Calculated properties

crystal & space group & theory & atomic volume [Å^3/atom] \\
\hline
Mn$_5$B$_2$Si & I4/mcm, #140 & r²SCAN & 10 \\